Computed values

Within ωB97M-V//r2SCAN+rVV10, the etch step *ZnF2 + *O + HF(g) + H2O(g) → *ZnF2-F + *O-H + H2O(g), where F is shared with Zn and Zn (HF splitting its H-F bond over ZnF2 and O, with H2O as the proton's relay) on fluorinated wurtzite ZnO(0001), with 5.6 bridging F per nm² (1.08 nm² cell) (remark: not checked against measurements; the polar slab has an unscreened field) is found to have a total co-adsorption energy of the two molecules in the initial state, negative for binding of -1.98 eV and a ΔE_rxn (separated reactants → separated products, most favourable site found) of -0.91 eV.
The etch step (*Si)2(*SiH)Si(NH2) + H2O(g) + H2O(g) → (*Si)2Si(NH2)(OH) + *SiH2 + H2O(g) (H2O breaking the Si-Si dimer bond, with a second H2O as the proton's relay) on slab of Si(100)-(2×1) with one NH2 and one H bonded to every dimer, NH2 lining one side of the row and H the other (1.18 nm² cell) was studied in HSE06-D3(BJ)//r2SCAN+rVV10 with a ωB97M-V cluster correction (remark: not checked against measurements), where its energy change on co-adsorbing the two unreacted molecules (negative means bound) equals -1.06 eV, its reaction energy from separated reactants to separated products equals -1.11 eV, its energy of the adsorbed products relative to the separated reactants equals -1.55 eV and its desorption energy of the gas-phase product equals 0.44 eV.
The etch step (*O)2SiF2 + HF(g) + H2O(g) → (*O)SiF3 + *OH + H2O(g) (HF breaking the Si-O back bond, with H2O as the proton's relay; once the site has reacted with 1 HF) on α-quartz SiO2 (10-10) slab, vicinal silanol coverage 7.6 nm⁻² (1.31 nm² cell) was studied in r2SCAN+rVV10 (remark: not checked against measurements), where its energy change on co-adsorbing the two unreacted molecules (negative means bound) equals -1.32 eV, its reaction energy from separated reactants to separated products equals -0.37 eV, its reaction energy ΔE at the most favourable site found (isolated reactants to isolated products) equals -0.63 eV and its energy of the adsorbed products relative to the separated reactants equals -0.46 eV.
The etch step (*N)3Si(NH2) + HF(g) + NH3(g) → (*N)2SiF(NH2) + *NH + NH3(g) (HF breaking the Si-N back bond, with NH3 as the proton's relay) on amorphous Si3N4 with 4.3 NH2 and 4.3 NH per nm² (at the Si that starts bonded to N at 1.73, N at 1.73, N at 1.79 and N at 1.79 Å, whose 1.79 Å bond breaks, 1.16 nm² cell) was studied in r2SCAN+rVV10 (remark: not checked against measurements; one patch of a glass that a learned potential made; one site of one small amorphous model; the surface is metastable, as it has a lower form), where its energy change on co-adsorbing the two unreacted molecules (negative means bound) equals -1.51 eV.
The etch step (*Ge)3Ge(OH) + H2O(g) + H2O(g) → (*Ge)2Ge(OH)2 + *GeH + H2O(g) (H2O breaking the Ge-Ge back bond, with a second H2O as the proton's relay) on hydrogen-terminated germanium (111) with one Ge-H bond per top-layer atom (1.25 nm² cell) was studied in HSE06-D3(BJ)//r2SCAN+rVV10 with a ωB97M-V cluster correction (remark: not checked against measurements), where its energy change on co-adsorbing the two unreacted molecules (negative means bound) equals -0.83 eV, its reaction energy from separated reactants to separated products equals 0.77 eV, its energy of the adsorbed products relative to the separated reactants equals 0.46 eV and its desorption energy of the gas-phase product equals 0.31 eV.